Computed values

NiIr3Sb8 [P2/m] by r2SCAN => mean energy of a set of vacancies 2.31 eV
praseodymium silicide (Pr3Si2) [P4/mbm] by r2SCAN => mean energy of a set of vacancies 1.26 eV